Calculated properties

Crystal  Symmetry  System  Functional  Remark  Solute-vacancy binding energy (positive if they attract) [eV]
NiSi2  Fm-3m  Y migration by the vacancy mechanism, on Ni's site, paired with a vacancy of Ni  PBEsol on r²SCAN geometries  not checked against measurements; the host rearranges differently round the pair and the lone vacancy; in the lowest pair an atom of Si has filled the Ni vacancy and left its own site empty  2.53
Al2Pt  Fm-3m  vacancy-mediated migration of tin, substituting for Al, as a complex with a vacant Al site  PBEsol on r²SCAN geometries  not checked against measurements  0.24
AlNi  Pm-3m  vacancy-mediated migration of antimony, substituting for Al, as a complex with a vacant Al site  optB86b-vdW on r²SCAN geometries  not checked against measurements; in the lowest pair an atom of Ni has filled the Al vacancy and left its own site empty  0.67
AlTa2C  P6_3/mmc  vacancy-mediated migration of iron, substituting for Al, as a complex with a vacant Al site  DFT (r2SCAN)  not checked against measurements  -0.13
NbSi2  P6_222  vacancy-mediated migration of cadmium, substituting for Si, as a complex with a vacant Si site  DFT (r2SCAN)  not checked against measurements  0.25
ZrN  Fm-3m  vacancy-mediated migration of magnesium, substituting for Zr, as a complex with a vacant Zr site  optB86b-vdW on r²SCAN geometries  not checked against measurements  0.05
HfN  Fm-3m  vacancy-mediated migration of chromium, substituting for Hf, as a complex with a vacant Hf site  PBEsol on r²SCAN geometries  not checked against measurements  0.31
TiB2  P6/mmm  vacancy-mediated migration of lithium, substituting for Ti, as a complex with a vacant Ti site  optB86b-vdW on r²SCAN geometries  not checked against measurements; may not be converged with the cell's size  -0.39